bare (101) surface of anatase TiO2, ordered monolayer of the phosphonic acid C2H7O3P (R-PO(OH)2 → RPO3H* + H*, R = ethyl, H* on a surface anion), surface density 5.17 molecules per nm², 2 in each cell
functional: optB88-vdW on rev-vdW-DF2 geometries
remark: this kind of calculation missed its lab check; such changes were mostly too negative; protons moved, so the layer isn't quite the equation's product
WF shift vs. uncoated substrate (flat-band vacuum-level step): -1.58 eV

Al2O3(0001) (α phase, clean surface), ordered monolayer of the phosphonic acid C12H11O3P (R-PO(OH)2 → RPO3H* + H*, R = biphenyl-4-yl, H* on a surface anion), surface density 5.11 molecules per nm², 2 in each cell
functional: rev-vdW-DF2
remark: this kind of calculation missed its lab check; such changes were mostly too negative; protons moved, so the layer isn't quite the equation's product; includes a rearrangement of the surface
WF shift vs. uncoated substrate (flat-band vacuum-level step): -0.26 eV

(110) face of bare molybdenum, ordered monolayer of the alkyne C6H10 (R-C≡CH → RCC* + ½ H2, R = butyl), surface density 4.09 molecules per nm², 2 in each cell
functional: r2SCAN+rVV10 on rev-vdW-DF2 geometries
remark: this kind of calculation missed its lab check; such changes were mostly too negative
work function shift ΔΦ on coating: -0.91 eV

(0001) face of bare ruthenium, ordered monolayer of the thiol C2H6S (R-SH → RS* + ½ H2, R = ethyl), surface density 4.54 molecules per nm², 2 in each cell
functional: BEEF-vdW on rev-vdW-DF2 geometries
remark: this kind of calculation missed its lab check; such changes were mostly too negative
work function shift ΔΦ on coating: -2.15 eV

bare m-WO3(001) surface, ordered monolayer of the sulfonic acid C6H6O3S (R-SO3H → RSO3* + H*, R = phenyl, H* on a surface anion), surface density 1.84 molecules per nm², 1 in each cell
functional: optB88-vdW on rev-vdW-DF2 geometries
remark: this kind of calculation missed its lab check; such changes were mostly too negative; protons moved, so the layer isn't quite the equation's product
WF shift vs. uncoated substrate (flat-band vacuum-level step): -1.45 eV

(111) face of bare copper, ordered monolayer of the phosphonic acid C18H39O3P (R-PO(OH)2 → RPO3* + H2, R = octadecyl), surface density 5.21 molecules per nm², 2 in each cell
functional: BEEF-vdW on rev-vdW-DF2 geometries
remark: this kind of calculation missed its lab check; such changes were mostly too negative; includes a rearrangement of the surface
work function shift ΔΦ on coating: -0.36 eV

clean TiN(100), ordered monolayer of the carboxylic acid C3H6O2 (R-COOH → RCOO* + ½ H2, R = ethyl), surface density 3.74 molecules per nm², 1 in each cell
functional: rev-vdW-DF2
remark: this kind of calculation missed its lab check; such changes were mostly too negative
work function shift ΔΦ on coating: 0.07 eV

(110) face of bare tungsten, ordered monolayer of the carboxylic acid C7H6O2 (R-COOH → RCOO* + ½ H2, R = phenyl), surface density 4.72 molecules per nm², 2 in each cell
functional: BEEF-vdW on rev-vdW-DF2 geometries
remark: this kind of calculation missed its lab check; such changes were mostly too negative
work function shift ΔΦ on coating: -1.94 eV

bare m-HfO2(001) surface, ordered monolayer of the carboxylic acid C13H26O2 (R-COOH → RCOO* + H*, R = dodecyl, H* on a surface anion), surface density 3.79 molecules per nm², 1 in each cell
functional: BEEF-vdW on rev-vdW-DF2 geometries
remark: this kind of calculation missed its lab check; such changes were mostly too negative; includes a rearrangement of the surface
WF shift vs. uncoated substrate (flat-band vacuum-level step): -1.75 eV

(111) face of bare silver, ordered monolayer of the thiol C18H38S (R-SH → RS* + ½ H2, R = octadecyl), surface density 5.56 molecules per nm², 2 in each cell
functional: rev-vdW-DF2
remark: this kind of calculation missed its lab check; without the metal adatoms that real thiolates bind; such changes were mostly too negative
work function shift ΔΦ on coating: -0.94 eV

bare Co(0001), ordered monolayer of the phosphonic acid C2H7O3P (R-PO(OH)2 → RPO3H* + ½ H2, R = ethyl), 4.76 molecules per nm², 1 per cell
functional: optB88-vdW on rev-vdW-DF2 geometries
remark: this kind of calculation missed its lab check; such changes were mostly too negative; noisy by about 0.05 eV
work function shift ΔΦ on coating: -1.65 eV

Si(100)-(2×1):H with one H per dimer Si, ordered monolayer of the alkene C14H28 (Si-H* + R-CH=CH2 → Si-CH2CH2R*, R = dodecyl), surface density 3.38 molecules per nm², 2 in each cell
functional: BEEF-vdW on rev-vdW-DF2 geometries
remark: this kind of calculation missed its lab check; such changes were mostly too negative
WF shift vs. uncoated substrate (flat-band vacuum-level step): -0.72 eV

clean Cu2O(111), ordered monolayer of the thiol C7H8S (R-SH → RS* + H*, R = benzyl, H* on a surface anion), surface density 4.84 molecules per nm², 3 in each cell
functional: r2SCAN+rVV10 on rev-vdW-DF2 geometries
remark: this kind of calculation missed its lab check; such changes were mostly too negative; a non-stoichiometric surface may be more stable; the molecules pull a cation off the surface, and may etch it
WF shift vs. uncoated substrate (flat-band vacuum-level step): -1.55 eV

bare wurtzite ZnO(10-10), ordered monolayer of the thiol C18H38S (R-SH → RS* + H*, R = octadecyl, H* on a surface anion), 4.47 molecules per nm², 3 per cell
functional: optB88-vdW on rev-vdW-DF2 geometries
remark: this kind of calculation missed its lab check; such changes were mostly too negative
WF shift vs. uncoated substrate (flat-band vacuum-level step): -0.62 eV

Ge(100)-(2×1):H with one H per dimer Ge, ordered monolayer of the alkene C8H8 (Ge-H* + R-CH=CH2 → Ge-CH2CH2R*, R = phenyl), surface density 3.13 molecules per nm², 2 in each cell
functional: rev-vdW-DF2
remark: this kind of calculation missed its lab check; such changes were mostly too negative
WF shift vs. uncoated substrate (flat-band vacuum-level step): -0.51 eV

(111) face of bare gold, ordered monolayer of the thiol C11H25NS (R-SH → RS* + ½ H2, R = 11-aminoundecyl), surface density 4.58 molecules per nm², 1 in each cell
functional: rev-vdW-DF2
remark: this kind of calculation missed its lab check; without the metal adatoms that real thiolates bind; such changes were mostly too negative; without the herringbone reconstruction
work function shift ΔΦ on coating: -1.97 eV